Simulation summary

Crystal	Functional	Energy from the start [eV]
Si: silicon with 2 Si added, structure 41c16b	PBEsol	0.93